r2SCAN run on In₃Sc₅C₄S₄ (#8) finished: energy of mixing from Sc2CS and In2CS in the R-3m structure = 12.21 meV/atom
r2SCAN run on SnHfO₄ (#113), neutral Sn antisite on the Hf site (SnHf), supercell of 24 atoms finished: calculated widest gap near the Fermi level = 2.894 eV, calculated gap between filled and empty levels = 2.894 eV
LDA run on Al2PAs (Pmn21), (100) surface, 3.9 Å film finished: calculated band gap = 2.04 eV
PET-OMat-S (machine-learned potential) run on Al₄AuRu₃ (#47), Co on the Ru site (CoRu) (14-fold site), 1/12 substitution finished: substitution energy = 0.54 eV
PET-MAD-S 1.6+D3(BJ) (machine-learned potential) run on TaNa₂CsS₄ (#121), (100) surface, 3.6 Å thick finished: surface energy = 0.36 J/m²
r2SCAN run on ordered Hf₀.₅Ti₀.₅Cr₂ (#216), neutral Hf antisite on the Cr site (HfCr), 24-atom supercell, referenced to the pure elements finished: formation energy = 1.47 eV
vdW-DF2 run on WAl5 (P6322), Hg substituting for Al (site 1 of 3), 1 in 30 finished: density of states within about 0.4 eV of the Fermi level = 0.215 states/eV per atom
r2SCAN run on Rh₅Ir₄ (#139), neutral Rh antisite on the Ir site (RhIr), supercell of 27 atoms finished: mean outward shift of the defect site's first shell of neighbours = 0.005 Å, largest shift of a host atom = 0.012 Å
r2SCAN run on AlGaRh₂Mn₂Ti₂ (#115), neutral Rh antisite on the Ti site (RhTi) (site 2 of 2), 32-atom supercell, referenced to the pure elements (remark: doubtful: the cells may be in different spin or electronic states, so their differences needn't come from the stated change) finished: formation energy = 0.74 eV
HSE06 run on Co₅Si (#123), (101) surface, 5.0 Å thick finished: magnetic moment = 1.51 μB per atom
PBEsol run on Ga₂Pt₂Rh (#164) finished: bulk modulus = 191 GPa
PBEsol run on VCsS₂ (#15) (remark: without LO-TO splitting) finished: highest zone-center phonon = 464 cm⁻¹
SOGGA run on In₅N₂As₂Sb (#8), (010) surface, 8.0 Å thick finished: electron affinity = 4.15 eV
rev-vdW-DF2 run on WMo3ReS10 (Cm), sheet, 1 layer finished: density of states within about 0.2 eV of the Fermi level = 0.330 states/eV per atom
r2SCAN+SOC run on PdTi₄ (#139), W on the Ti site (WTi) (next to 1 Pd and 13 Ti), 1/20 substitution finished: density of states within about 0.4 eV of the Fermi level = 1.070 states/eV per atom
HSE06 run on Al₂CuHf (#123), neutral Hf vacancy (VHf), 32-atom supercell, referenced to the pure elements (remark: doubtful: it includes the strain energy of another functional's geometry) finished: formation energy = 2.61 eV
rMS-RPBEl run on 1T-TiSe2 (P-3m1) finished: density of states within about 0.4 eV of the Fermi level = 0.301 states/eV per atom
PBEsol run on Co₆MoTi (#25), neutral Co antisite on the Ti site (CoTi), supercell of 32 atoms finished: mean outward shift of the defect site's first shell of neighbours = -0.055 Å, largest shift of a host atom = 0.075 Å
HSEsol run on Ir₅La₂B₄ (#69) finished: density of states within about 0.4 eV of the Fermi level = 0.210 states/eV per atom
LDA run on VMoS₄, neutral S vacancy (Vac_S) (next to 1 Mo and 2 V) in a sheet, supercell of 36 atoms finished: density of states within about 0.4 eV of the Fermi level = 0.416 states/eV per atom
HSE06 run on CaRu₂BSnSi (#99) finished: volume = 16.5 Å³ per atom
PBEsol run on Hg₃Ce (#194) finished: magnetic moment = 0.20 μB per atom
r2SCAN+D3(BJ)-ATM+SOC run on Cd₂BeMgTe₄ (#8), neutral Cd vacancy (VCd) (site 2 of 2), 48-atom supercell, referenced to the pure elements (remark: doubtful: it includes the strain energy of another functional's geometry) finished: formation energy = 2.52 eV
r2SCAN run on VCa₆O₈ (#225) finished: density of states within about 0.4 eV of the Fermi level = 0.271 states/eV per atom, spin polarisation near the Fermi level = 100 %, largest spin moment on one atom = 1.012 μB
r2SCAN run on Rh₃W (#194), Si on the Rh site (SiRh), 1/18 substitution finished: lattice constant a = 5.460 Å, lattice constant c = 4.351 Å, mean distance from the doped site to its 12 nearest neighbours = 2.696 Å, change in volume per atom = -0.144 %
PBEsol run on ordered TaW₄.₅Mo₀.₅ (#139), neutral Ta vacancy (VTa), 24-atom supercell, referenced to the pure elements finished: formation energy = 4.43 eV
HSE06 run on L12 Fe₃Ge, (311) surface, 4.3 Å thick (remark: doubtful: the cells may differ in a second way, such as a distortion that only some of them made, so their differences needn't come from the stated change) finished: magnetic moment = 2.21 μB per atom
r2SCAN run on In₄Au₄AgPd₃ (#156) finished: formation energy = -0.27 eV per atom
MACE-MPA-0 (machine-learned potential) run on IrNi5 (P-62m), (10-10) surface, 3.8 Å film finished: surface energy = 2.07 J/m²
LAK run on CdAlPd₆ (#123) (remark: doubtful: it includes the strain energy of another functional's geometry) finished: energy of mixing from Pd3Cd and Pd3Al in the Pm-3m structure = 1.517 meV/atom
PBEsol run on Ag₂BaSiS₂Te₂ (#5) finished: hole mass (harmonic mean over directions) = 0.409 m_e
r2SCAN run on Hf₈C₄N₃ (#12), Ti on the Hf site (TiHf) (next to 4 C and 1 N), 1/16 substitution finished: lattice constant a = 9.145 Å, lattice constant b = 9.131 Å, lattice constant c = 6.464 Å, mean distance from the doped site to its 5 nearest neighbours = 2.234 Å, change in volume per atom = -1.046 %